First-principles data

DFT (PBEsol) gives PtAgNiAl [#47] an energy of formation of -0.40 eV per atom. optB86b-vdW gives HfZr<sub>3</sub>Se<sub>8</sub> [#121] (remark: doubtful: it includes the strain energy of another functional's geometry) an energy of formation of -1.10 eV per atom. r2SCAN meta-GGA predicts that Zn3S2Se [P3m1] has an energy of formation of -0.94 eV per atom. MS2 gives GeSiC<sub>2</sub> [#160] (remark: doubtful: it includes the strain energy of another functional's geometry) an energy of formation of 0.31 eV per atom.